We ran BEEF-vdW on cubic CuAgSb (space group F-43m, cubic) (-4.5% biaxial strain in the (001) plane) and found that its lowest optical-branch frequency at the BZ center (negative for an imaginary mode) is 74.39 cm-1.
We ran HSE12 on cubic Cu$_{3}$AsS$_{4}$ (space group P-43m, cubic) (+3% biaxial strain in the (111) plane) and found that its lowest optical-branch frequency at the BZ center (negative for an imaginary mode) is 51.80 cm-1.
When monoclinic ordered SrZr$_{0.5}$Ti$_{0.5}$O$_{3}$ (space group C2/m, monoclinic) (-1.6% biaxial strain in the (001) plane) is calculated with r2SCAN+D3(BJ)-ATM, the lowest optical-branch frequency at the BZ center (negative for an imaginary mode) is 77.45 cm-1, the relative permittivity ε$_{r}$ (electronic contribution, averaged over directions) is 4.837 and the isotropically averaged refractive index n(λ → ∞) is 2.199.
We ran rVV10 on InSbS3 (space group Cmc21) and found that its lowest optical-branch frequency at the BZ center (negative for an imaginary mode) is 21.07 cm-1.